Computed values

PET-OMat-S (machine-learned potential) gives BST50 (BaSrTi2O6) in P4/mmm, no. 123 (+1.6% (001) biaxial strain, out-of-plane dimension fixed) an energy relative to the unstrained structure of 7.526 meV atom⁻¹ and an average in-plane stress (tensile positive) of 5.687 GPa.
PET-MAD-S 1.6 (machine-learned potential) predicts that Al2CuTi2 in I4mm, no. 107 (ε_biax = +2% in the (001) plane) has an energy relative to the unstrained structure of 5.582 meV atom⁻¹ and an average in-plane stress (tensile positive) of 2.916 GPa.
GGA-PBEsol predicts that AlGaS2Te in Pmm2 (+1.5% shear strain between [100] and [001]) has an energy relative to the unstrained structure of 0.370 meV atom⁻¹ and a shear stress τ of 0.317 GPa.
r²SCAN+D3(BJ) gives β-indium monoselenide (shear strain of +2.4% between the [1-100] and [11-20] directions) an energy relative to the unstrained structure of 1.250 meV atom⁻¹ and a shear stress τ of 0.564 GPa.
r²SCAN gives MoTa3W2 in Cmmm, no. 65 (+1% (100) biaxial strain, out-of-plane dimension fixed) (remark: doubtful) an energy relative to the unstrained structure of 5.479 meV atom⁻¹.
PET-OMat-S (machine-learned potential) predicts that HgIn4Sb4Se in R3m, no. 160 (uniaxial strain ε = -0.8% along [11-20]) has an energy relative to the unstrained structure of 0.324 meV atom⁻¹ and a tension-positive uniaxial stress of -0.356 GPa.
r²SCAN gives FeInNbRu in F-43m, no. 216 (ε_biax = -1.5% in the (001) plane) an energy relative to the unstrained structure of 7.935 meV atom⁻¹ and an average in-plane stress (tensile positive) of -5.625 GPa.
PET-OMAD-S (machine-learned potential) predicts that Cu4AgAl5 in P4/mmm (+2.4% uniaxial strain along [110]) has an energy relative to the unstrained structure of 3.671 meV atom⁻¹ and a tension-positive uniaxial stress of 3.199 GPa.
MACE-MPA-0 (machine-learned potential) gives Cl4Li2Mn in I-42m, no. 121 (ε_biax = +1.6% in the (001) plane) an energy relative to the unstrained structure of 0.496 meV atom⁻¹ and an average in-plane stress (tensile positive) of 0.186 GPa.
r²SCAN+D3(BJ) gives sulphur (S) in P3221, no. 154 (uniaxial strain ε = +0.5% along [0001]) an energy relative to the unstrained structure of 0.225 meV atom⁻¹ and a tension-positive uniaxial stress of 0.716 GPa.
CHGNet 0.3.0 (machine-learned potential) gives C5NbSi3Ti in P3m1, no. 156 (uniaxial strain ε = -1% along [0001]) an energy relative to the unstrained structure of 0.671 meV atom⁻¹ and a tension-positive uniaxial stress of -1.539 GPa.
PET-MAD-S 1.6 (machine-learned potential) predicts that ordered Si0.5Ge0.125Sn0.375 in P3m1, no. 156 (ε_biax = +1.6% in the (0001) plane) has an energy relative to the unstrained structure of 5.371 meV atom⁻¹ and an average in-plane stress (tensile positive) of 2.026 GPa.
MACE-MPA-0+D3(BJ) (machine-learned potential) gives Sb2Se2Te in R-3m, no. 166 (uniaxial strain ε = -1% along [11-20]) an energy relative to the unstrained structure of 0.336 meV atom⁻¹ and a tension-positive uniaxial stress of -0.388 GPa.
GGA-PBEsol gives Cs2F5In in P4/mmm, no. 123 (ε_biax = -0.75% in the (001) plane) an energy relative to the unstrained structure of 0.325 meV atom⁻¹ and an average in-plane stress (tensile positive) of -0.250 GPa.
PET-MAD-S 1.6 (machine-learned potential) gives InSb2Zn2 in I4/mmm, no. 139 (ε_biax = +2.4% in the (110) plane) an energy relative to the unstrained structure of 2.038 meV atom⁻¹ and an average in-plane stress (tensile positive) of 0.560 GPa.
r²SCAN predicts that rock-salt zinc(II) oxide in Fm-3m, no. 225 ([111] axis strained by -1.5%, remaining dimensions unchanged) has an energy relative to the unstrained structure of 2.212 meV atom⁻¹ and a tension-positive uniaxial stress of -4.897 GPa.